Calculations on monoclinic F6 Fe1 O1 Sb1 (space group Cc, #9) with r2SCAN+U yield a formation enthalpy of -2.35 eV/atom.
Calculations on orthorhombic F6 Hg1 Rb1 Sc1 (space group Pmmm, #47) with r2SCAN+rVV10 yield a formation enthalpy of -3.08 eV/atom.
Calculations on MnFe2As (space group Cmcm) with r²SCAN yield a formation enthalpy of -0.13 eV/atom.
With r2SCANh, we obtain for monoclinic Cl1 La1 O3 Ti1 (space group C2/m, #12) a formation enthalpy of -3.44 eV/atom.
Calculations on 2H-AuAlO2 with HSE06+D3 yield a formation enthalpy of -1.96 eV/atom.
Calculations on orthorhombic O2 Re1 (space group Pbcn, #60) with GGA-PBEsol yield a formation enthalpy of -1.58 eV/atom. In experiments on it, the formation enthalpy is -449 kJ/mol (orthorhombic, 298 K).
Calculations on tetragonal Mg2 Pt1 Zr7 (space group P4/mmm, #123) with r²SCAN yield a formation enthalpy of -0.19 eV/atom.
Calculations on Ta3MnCo8 (space group P-4m2) with r²SCAN yield a formation enthalpy of -0.12 eV/atom.